r2SCAN run on Ir2NpSi2 (#139) (remark: the magnetic order is undecided) finished: net spin moment = 0.00 μB/atom
r2SCAN run on MnMo4SiB2 (#140) finished: largest site-resolved magnetic moment = 2.62 Bohr magnetons, Js = 0.00 T, modulus of the electron spin polarization P(EF) = 0.0 %, energetic preference for ferromagnetism over the lowest-lying alternative ordering = -27 meV per magnetic atom